Crystal & System & Functional & Remark & ¹⁷O QCC (C_Q) [MHz] \\
\hline
melt-quenched amorphous InGaZnO$_4$ (quench rate 270 K/ps) & O atom (bonded to 2 Ga and 1 Zn; 3.25 Å from the defect) at an O vacancy holding one H (charge -1; as H on metal; the missing O was bonded to 1 In, 1 Ga and 1 Zn; nearest metals Zn at 1.5 Å, Ga at 2.0 Å, In at 2.8 Å, In at 3.2 Å and Ga at 3.3 Å) & HSE06 on r²SCAN geometries & such values missed their lab check; a learned potential made the glass; it may ionize in a larger cell; metals trap two of the electrons, and in HSE06 such forms are almost never as stable as charge +1 & 5.59 \\